formula  symmetry  case  theory  remark  result
bare α-Al2O3 (0001) substrate  -  C atom (in C9H24HfN3; bonded to 3 H and C; 2.9 Å above the adsorbate-free surface's top heavy atom) of the adsorbed product of the step Hf(NEtMe)4 → Hf(NEtMe)3* + NEtMe*, coverage 0.73 per nm²  r2SCAN+rVV10  the product may have lower forms  bond length C-H 1.09 Å; bond length C-C 1.52 Å
amorphous Ga-Zn oxide (Ga:Zn = 1:5)  -  Zn atom (bonded to 3 O; to 4 O without the defect; 1.57 Å from the defect) at an O vacancy (charge 0; the missing O was bonded to 1 Ga and 3 Zn; nearest metals Zn at 1.3 Å, Zn at 1.6 Å, Zn at 1.8 Å, Ga at 2.3 Å and Zn at 3.3 Å)  r²SCAN  not checked against measurements; a learned potential made the glass; with the core hole its sign may differ  initial-state Zn 1s binding-energy shift (relative to its element's mean in the defect-free film) 0.61 eV; initial-state Zn 1s binding-energy shift (relative to the same atom without the defect) 0.77 eV
silicon–gallium neutral-atom pair in isolation  -  lowest electronic state found, relative to the separate atoms  scalar-relativistic LDA  not checked against measurements  interaction energy (0.5 Å apart) 847.4 eV; interaction energy (0.6 Å apart) 491.4 eV; interaction energy (0.7 Å apart) 280.0 eV; interaction energy (0.8 Å apart) 163.0 eV; interaction energy (0.9 Å apart) 99.12 eV; interaction energy (1 Å apart) 62.82 eV
clean Si(001)-2×1 with a single As atom at the nearest non-bonded equivalent surface site  -  reaction AsH3(g) → AsH2* + H* (dissociative adsorption) at the two atoms of one dimer (bare Si and bare Si), 2.36 nm² cell  rev-vdW-DF2//r2SCAN+rVV10  not checked against measurements; the adsorbed state is at another site  adsorption energy before reaction (negative if bound) -0.87 eV
bare Ru(0001)  -  tetrakis(dimethylamido)hafnium adsorbed on a full inhibitor layer of acetylacetone (enol) (bound by Hacac → C5H7O2* + ½ H2; 2.5 per nm²), 1.57 nm² cell  transition-state theory on rev-vdW-DF2//r2SCAN+rVV10  not checked against measurements; with estimated vibrations  Arrhenius activation energy of molecular desorption (250 °C) 0.71 eV; log10 of the rate constant of molecular desorption in s⁻¹ (150 °C) 10.6; log10 of the rate constant of molecular desorption in s⁻¹ (250 °C) 12.2
4H-SiC  -  B_{C}, on the quasi-cubic site of C, net spin 1 μB at charge 0 and 0 μB at charge -1  DD-r2SCAN  -  mass-weighted displacement ΔQ between the charge states (0/-1) 0.80 amu^½ Å; largest displacement of an atom between the charge states (0/-1) 0.07 Å
initially bare amorphous HfO2 surface at an adsorbed HCl coverage of 10.0 nm⁻²  -  removal of one surface atom as HfCl4(g), 1.20 nm² cell  HSE06//r2SCAN+rVV10  not checked against measurements; a rebuilt layer, which a real surface needn't reach; an upper bound; one patch of a glass that a learned potential made  removal energy (at the easiest site found, with any ligands taken from the surface) 0.69 eV
gas-phase reaction In(NH2)(NMe2)2 → In(NH2)(NMe2) + NMe2  -  -  CCSD(T)//PBE0-D3(BJ)  not checked against measurements  bond dissociation enthalpy at 298 K 239.7 kJ/mol
a 3-layer stack of GaSe in AbbA BaaB AbbA stacking  -  sites lettered from the bottom, anions in capitals  rev-vdW-DF2 with spin-orbit coupling  not checked against measurements  share of the conduction band minimum on layer 2 from the bottom 38 %; share of the conduction band minimum on layer 3 from the bottom 31 %
GaAs:Zn (F-43m, N_Zn = 8.1×10²⁰ cm⁻³, 3.7% of Ga sites)  -  periodic array of neutral dopants, at the undoped r2SCAN lattice, no spin-orbit coupling  LAK on r2SCAN geometries  the same calculation in HSE06 missed its lab check  computed change in the band gap (undoped host with as many holes in jellium) 0.000 eV; rise of the absorption edge (undoped host with as many holes in jellium) 0.453 eV; optical effective mass (undoped host with as many holes in jellium) 0.433 m_e; unscreened plasma energy (undoped host with as many holes in jellium) 1.61 eV
polar Pca2₁ ZrO2 with cation-site Gd and anion-site F fractions of 3.12% and 1.56% respectively  -  stress-free, one quasi-random Zr31GdO63F cell  r2SCAN+rVV10  -  density 6.097 g/cm³; effective polar phonon frequency 303 cm-1
gas-phase reaction Zn(vinyl)2 → Zn(vinyl) + vinyl  -  -  a collision-limit estimate on ωB97M(2)//PBE0-D3(BJ)  not checked against measurements  log10 of an upper bound on the high-pressure rate constant in s⁻¹ (200 °C) -19.7; log10 of an upper bound on the high-pressure rate constant in s⁻¹ (300 °C) -12.9; log10 of an upper bound on the high-pressure rate constant in s⁻¹ (400 °C) -8.2
Si(100)-(2×1), with one F on each dimer atom  -  etch step Cl2(g) → Cl (on a further Si) + Cl (on a further Si), with the surface's Si-Si parted (the first reaction of Cl2 near the Si-Si back bond of (*Si)SiF3; once the site has reacted with 2 F2), 1.18 nm² cell  HSE06-D3(BJ)//r2SCAN+rVV10 with a ωB97M-V cluster correction  not checked against measurements  adsorption energy before reaction (negative if bound) -0.21 eV; reaction energy (from the separated reactants to the product) -3.78 eV
InGaZnO4  P2/m  Os on Ga's site, with its cations ordered, net spin 2 μB at charge +1 and 3 μB at charge 0  r²SCAN  a lower electronic state was found; one charge would lose its carrier to a band; such energies were too low in their lab check  vertical photoionization energy (electron release from charge 0) 0.90 eV; vertical emission energy if radiative (hole capture at charge 0) 0.89 eV
pristine NiSi(010) in the Pnma setting with b as the smallest lattice parameter  -  surface Si atom (bonded to 4 Ni and Si, and to Se of the adsorbate; 0.1 Å above the adsorbate-free surface's top heavy atom) beside reacted H2Se (split into Se (on Ni and Si) and 2 × H (on Si)), coverage 0.89 per nm²  RPBE ΔSCF on r2SCAN+rVV10 geometries  its lab check passed, but had no case like this; the thin slab distorts; the surface is metastable, as it has a lower form; other products may be lower  core-level Si 2p3/2 binding energy (from the Fermi level, calibrated to one measured line) 99.64 eV; core-level Si 2p3/2 binding-energy shift (relative to the substrate's own line) -0.03 eV
SiH3N(CH3)2 adsorbed on Ni-terminated δ-Ni2Si(100) (axes b < a < c)  -  -  rev-vdW-DF2  some starts fell apart, so it may be short-lived  shortest bond from adsorbate N to surface Ni 2.08 Å; shortest bond from adsorbate Si to surface Ni 2.21 Å; shortest bond from adsorbate Si to surface Si 2.91 Å; shortest bond from adsorbate H to surface Ni 1.55 Å; C-N bond length within the adsorbate 1.49 Å; N-Si bond length within the adsorbate 1.86 Å